DFT results

formula & symmetry & case & theory & remark & Debye temperature from elastic constants [K] & expt. \\
\hline
MoN & P63/mmc & - & PET-OMat-S (machine-learned potential) & - & 725.5 & - \\
AlIn$_2$P$_3$ & I-4m2 & - & DFT (PBE) & - & 343.2 & - \\
Zn2AsH & P4/mmm & - & DFT (PBE) & - & 288.7 & - \\
As$_2$In$_3$P & Imm2 & - & DFT (PBE) & doubtful & 246.5 & - \\
Li$_2$NbO$_6$Ta & R-3 & - & DFT (PBEsol) & - & 610.0 & - \\
InGaSb2 & Cm & - & MACE-MPA-0 (machine-learned potential) & - & 208.4 & - \\
CSi$_5$ & P3m1 & - & DFT (PBEsol) & - & 614.2 & - \\
L12 FeNi$_3$ & - & - & PW91 & - & 488.6 & FeNi3 (phase not stated): Debye temperature 400 K (calorimetric, approximate value, specific heat) \\
CuAu-I ordered In$_{0.5}$Ga$_{0.5}$As & P-4m2 & - & r2SCAN meta-GGA & - & 291.6 & - \\
SnGeSiN4 & I212121 & - & PET-OMAD-S (machine-learned potential) & - & 542.5 & - \\
fcc cobalt & - & - & DFT (PBE) & - & 512.5 & Debye temperature 410 K (cubic) \\
AuIn$_2$Sb$_3$ & Imm2 & - & r2SCAN meta-GGA & - & 113.5 & - \\
Li$_2$O$_6$PTa & R-3 & - & DFT (PBE) & - & 728.2 & - \\
Al$_2$As$_6$BIn$_3$ & Cm & - & SevenNet-0 (machine-learned potential) & - & 248.2 & - \\
CoSiW$_2$ & F-43m & - & DFT (PBE) & - & 284.5 & - \\
InGaPSb & Pmm2 & - & MACE-MPA-0 (machine-learned potential) & - & 239.0 & - \\
Cd4SSeTe2 & P3m1, No. 156 & 30% unlike-species pairs, P3m1 ordering & SevenNet-l3i5 (machine-learned potential) & - & 161.0 & - \\
cubic perovskite barium stannate & - & - & DFT (PBEsol) & - & 502.4 & Debye temperature 497 K (single crystal, calorimetric, flux-grown, undoped) \\
β-Si3N4 & P63/m & - & DFT (PBE) & - & 933.5 & Si3N4 (phase not stated): Debye temperature 1248 K \\
InGa2N3 & I-4m2 & - & DFT (PBE) & - & 500.7 & - \\
wolframite-type scandium tantalate & - & - & DFT (PBEsol) & - & 482.5 & - \\
InN$_4$Sc$_2$Y & P4mm & - & DFT (PBEsol) & - & 645.2 & - \\
hexagonal diamond (carbon) & - & - & DFT (PBEsol) & - & 2244 & C (diamond, Fd-3m): Debye temperature 1860 K (approximate value) \\
Zr2CO & P4/mmm & - & r2SCAN meta-GGA & - & 636.1 & - \\